Calculated properties

r2SCAN meta-GGA gives the (010) surface of Y2Zn3Ge (space group Fmmm) (ending in YZnGe over YZn2 and, on the other side, ending in YZn2 over YZnGe) an average surface formation energy of 1.48 J/m^2 and a mean direction-averaged surface stress (tensile positive) of 1.4 N/m. r2SCAN meta-GGA predicts that the (100) surface of Nb6RuPd (space group Pm-3) (ending in half a plane of Nb over Nb2Ru and, on the other side, ending in half a plane of Nb over Nb2Pd) has an average surface formation energy of 2.62 J/m^2 and a mean direction-averaged surface stress (tensile positive) of 2.7 N/m. r2SCAN meta-GGA predicts that the (010) surface of La5Gd3O12 (space group P1) (ending in LaO2 over La2O2 and, on the other side, ending in GdO2 over La2O) has an average surface formation energy of 0.99 J/m^2, an offset of occupied surface levels above the VB edge of 0.25 eV, an unoccupied surface-state position below the conduction band edge of 0.65 eV and a mean direction-averaged surface stress (tensile positive) of 0.4 N/m. r2SCAN meta-GGA predicts that the (111) face of Cu3SiO4 (space group I-42m) (outermost layer O, subsurface O and, on the other side, outermost layer O, subsurface 2 Cu, 2 O, CuSi and O) has an average surface formation energy of 0.81 J/m^2 and a mean direction-averaged surface stress (tensile positive) of 0.8 N/m.